{"formula": "trigonal RhPd2In6 intermetallic", "sg": "No. 164", "case": "(10-10) facet, 7.8 Å thick layer", "xc": "r²SCAN", "WF [eV]": 4.19}
{"formula": "monoclinic HfTa2Te6 (hafnium tantalum telluride)", "sg": "No. 12", "case": "2D sheet, layer count 2", "xc": "optPBE-vdW", "WF [eV]": 4.85}
{"formula": "hexagonal ScPd2Ga intermetallic", "sg": "No. 194", "case": "(10-10) facet, 11.1 Å thick layer", "xc": "r2SCAN+SOC", "WF [eV]": 3.73}
{"formula": "rhombohedral Ni3Sn2 intermetallic", "sg": "No. 166", "case": "(10-11) facet, 8.8 Å thick layer", "xc": "HISS", "WF [eV]": 4.52}
{"formula": "Ir3Rh intermetallic", "case": "(0001)-oriented film, ~11 Å thick, outermost Ir replaced by Co", "xc": "r²SCAN", "remark": "doubtful", "WF [eV]": 4.86}
{"formula": "monoclinic FePdSb4 (iron palladium antimonide)", "sg": "No. 14", "case": "(001) facet, 6.4 Å thick layer", "xc": "HSE06", "remark": "doubtful", "WF [eV]": 4.54}
{"formula": "ZrWSi (zirconium tungsten silicide)", "case": "(001)-oriented film, approximately 8 Å thick, indexed in the ordered unit cell, with Ti on the outermost Zr sites", "xc": "MS1", "WF [eV]": 4.44}
{"formula": "tetragonal HgTl2SiTe4", "sg": "No. 121", "case": "(001) facet, 7.0 Å thick layer", "xc": "LDA", "WF [eV]": 5.10}
{"formula": "Sc3RhCo2", "sg": "P4/mmm", "case": "(101) surface, 5.9 Å film", "xc": "PBEsol", "WF [eV]": 3.54}
{"formula": "InSn2", "case": "(001) film, about 7 Å thick", "xc": "r²SCAN", "WF [eV]": 4.03}
{"formula": "Ir3Sn4", "sg": "R-3m", "case": "(10-11) surface, 7.1 Å film", "xc": "r²SCAN", "WF [eV]": 4.41}
{"formula": "trigonal SrCaZn2Sn2 intermetallic", "sg": "No. 156", "case": "(11-20) facet, 9.3 Å thick layer", "xc": "PBEsol", "WF [eV]": 3.44}